Calculated properties

| Formula | Symmetry | System | Method | Remark | Residual resistivity [μΩ cm] | Residual resistivity per defect concentration [μΩ cm per % of sites] |
|---|---|---|---|---|---|---|
| cubic NiAl | Pm-3m, cubic | Rh randomly substituted for Ni, 11.8 per 100 lattice sites, or 24% of the Ni sites, atoms at rest, averaged over directions | r2SCAN + Kubo-Greenwood on PBEsol geometries | - | 22.1 | 1.9 |
| cubic Cu | Fm-3m, cubic | As randomly substituted for Cu, 12.0 per 100 lattice sites, atoms at rest, averaged over directions | PBEsol + Kubo-Greenwood | - | 56.3 | 4.7 |
| orthorhombic NiSi | Pnma, orthorhombic | Nb randomly substituted for Ni, 12.0 per 100 lattice sites, or 24% of the Ni sites, atoms at rest, averaged over directions | LDA + Kubo-Greenwood on PBEsol geometries | the lattice partly rebuilt itself on relaxing; a cell changed shape, which a film might not allow; not fully relaxed | 204 | 17 |
| HfN | Fm-3m | randomly placed Ru atoms on Hf sites, 12.0 per 100 lattice sites, or 24% of the Hf sites, atoms at rest, averaged over directions | LDA + Kubo-Greenwood on PBEsol geometries | the true value may be far higher, owing to localization; not fully relaxed | 446 | 37 |